Within DFT (r2SCAN), tetragonal Ga2Ru4CrSc in #123 is found to have a volume of 13.9 Å³/atom.
Within DFT (r2SCAN), RbBaAlF6 in P-31c is found to have a volume of 15.7 Å³/atom.
Within DFT (r2SCAN), monoclinic TiLaOSe2 in #12 is found to have a volume of 19.8 Å³/atom.
Within r2SCAN+U, triclinic Np2NaF8 in #2 is found to have a volume of 14.1 Å³/atom.